## SbNbC₂ (P6₃mc)
r2SCAN+D3(BJ) results
atomic volume: 18.3 Å^3/atom

## CoNiAgCuSn₄ (P2/m), superlattice period 1 + 1
PET-OMat-S (machine-learned potential) results
atomic volume: 19.3 Å^3/atom

## Ta3Nb3Sb2 (R32), 1 + 1 superlattice
PET-OMat-S (machine-learned potential) results
atomic volume: 18.8 Å^3/atom

## HfZrS₂TeSe (Pm), superlattice period 1 + 1
PBE+D3(BJ) results
atomic volume: 24.7 Å^3/atom